Calculated properties

At the r2SCAN+rVV10 level, the rhodium platinum bismuth telluride RhPt2Bi2Te2 [R3m] shows a magnetization M of 0.00 μB/atom.

According to GGA-PBEsol, LaB2C4 [Cc] has a magnetization M of 0.00 μB/atom.